PtP2O6F2 in P-3, no. 147, calculated at 300 K by r²SCAN+rVV10 → median free path (heat carriers) 61 nm, median speed (heat carriers) 3.1 km/s, median lifetime (heat carriers) 18 ps
fcc Ac by DFT (r2SCAN) → mean on site force constant (Ac) 30 N/m
copper mercury gallium sulfide CuHg2GaS4 in I-4, no. 82, holes by r²SCAN + spin-orbit coupling (remark: The undoped crystal's own electrons and holes change the coefficient by 10 μV/K or more up to 10¹⁸ per cm³ at 300 K, up to 10²⁰ at 600 K and up to 10²⁰ at 900 K, and the second set's often at heavier doping and lower temperature too. Those values, of which some even have their sign reversed, hang on the gap, and on giving electrons and holes the same relaxation time. r2SCAN usually makes a gap too narrow. HSE06 gives these bands a gap of 0.97 eV) → Seebeck coefficient at 300 K (doping 1e+18 per cm³) 242 μV/K, Seebeck coefficient at 300 K (doping 1e+19 per cm³) 391 μV/K, Seebeck coefficient at 300 K (doping 1e+20 per cm³) 220 μV/K, Seebeck coefficient at 300 K (doping 1e+21 per cm³) 80 μV/K
intermetallic Sc2Ni2Sn in P4/mbm, no. 127 by DFT (r2SCAN) → rms displacement along one axis at 0 K (Sc) 0.047 Å, rms displacement along one axis at 0 K (Ni) 0.048 Å, rms displacement along one axis at 0 K (Sn) 0.037 Å